Simulation summary

compound  system  theory  remark  result
substrate-free ZrO2 film 8 cation layers thick, cut parallel to the (100) plane of the tetragonal P42/nmc crystal  indexed with a = 3.6 Å, b = 3.6 Å, c = 5.2 Å, coverage of 1 NH3 per 37 Å² on each surface  PBEsol on r2SCAN+rVV10 geometries  not checked against measurements; it may have no barrier to the lower form; only metastable  surface energy (mean of both faces, relative to the crystal and free NH3 at 0 K) 0.97 J/m²; energy relative to the bulk monoclinic (P21/c) phase and free NH3 at 0 K 362.1 meV per cation
unsupported 6-cation-layer (001) slab cleaved from ferroelectric o-Hf0.5Zr0.5O2 (Pca21)  c-axis polarization, plane-by-plane Hf/Zr alternation, 1 extra F⁻ on the + surface and as many F in place of O on the − surface per 26 Å² cell  PBEsol on r2SCAN+rVV10 geometries  not checked against measurements  surface energy (mean of both faces, relative to the crystal and free HF and H2O at 0 K) 1.03 J/m²; energy relative to the bulk monoclinic (P21/c) phase and free HF and H2O at 0 K 338.6 meV per cation; energy of the crystal that it was cut from relative to the bulk monoclinic (P21/c) phase 55.8 meV per cation; vacuum level at the polarization's positive face minus that at its negative face -0.88 eV
substrate-free HfO2 film 8 cation layers thick, cut parallel to the (110) plane of the tetragonal P42/nmc crystal  indexed with a = 3.6 Å, b = 3.6 Å, c = 5.2 Å, coverage of 2 H2O per 26 Å² on each surface  PBEsol on r2SCAN+rVV10 geometries  the same calculation in r2SCAN+rVV10 missed its lab check; it may have no barrier to the lower form; only metastable  surface energy (mean of both faces, relative to the crystal and free H2O at 0 K) -0.33 J/m²; energy change from the bare film (per H2O taken up, negative if favorable) -1.728 eV